{"compound": "AgAlO2 (silver aluminum oxide)", "space_group": "Pna21", "system": "uniaxial strain ∥ [001]: +1.5%", "method": "r²SCAN", "frequency of the lowest Γ-point optical mode (negative values denote imaginary frequencies) [1/cm]": 50.24, "mean high-frequency relative permittivity": 3.871, "directionally averaged long-wavelength refractive index": 1.968}
{"compound": "NaC2N2Br", "space_group": "C2/m", "method": "GGA-PBEsol", "frequency of the lowest Γ-point optical mode (negative values denote imaginary frequencies) [1/cm]": -112.3, "mean high-frequency relative permittivity": 2.798, "directionally averaged long-wavelength refractive index": 1.673}
{"compound": "Sr2Mn2OTe2F2", "space_group": "I4/mmm", "method": "r²SCAN", "frequency of the lowest Γ-point optical mode (negative values denote imaginary frequencies) [1/cm]": 70.70}
{"compound": "TaRh2", "space_group": "Cmmm", "system": "+1.6% biaxial strain in the (001) plane, other dimensions held", "method": "PET-OMAD-S (machine-learned potential)", "frequency of the lowest Γ-point optical mode (negative values denote imaginary frequencies) [1/cm]": 80.13}